gallium antimonide GaSb, V_Sb–Si_Sb center, charge 0, atom: Ga with 1 Si at 2.39 Å and 2 Sb at 2.64 Å, 2.4 Å from the defect by r²SCAN ΔSCF (remark: such values missed their lab check, which had only other elements; one k-point can split like atoms by about 0.3 eV) -> initial-state contribution to the Ga 2p core-level shift relative to the perfect crystal 0.26 eV